Calculated properties

| Formula | System | Functional | Remark | Result |
|---|---|---|---|---|
| bare Al(100) following sulfur adsorption, 6.3 × 10¹⁴ cm⁻² S added | 1.27 nm² cell | r2SCAN+rVV10 | a rebuilt layer, which a real surface needn't reach; from a provisional projection | initial mean ICOHP of intact Al–Al backbonds, surface Al later bonded to 1 added S -2.06 eV; mean ICOHP per intact Al–Al back bond in the modified surface, surface Al carrying 1 added S -1.52 eV |
| AlN(0001) (0.75 ML OH and 0.25 ML H2O filling the Al top sites) + 1.0 HCl adsorbed per nm² | 1.00 nm² cell | r2SCAN+rVV10 | a rebuilt layer, which a real surface needn't reach; from a provisional projection; the polar slab has an unscreened field; the starting surface has a lower form | initial-state average ICOHP of the back bonds to Al left unbroken, for surface N that gains 1 added H neighbors -5.66 eV; final-state average ICOHP of the unbroken back bonds to Al of surface N atoms having 1 added H neighbours -5.46 eV |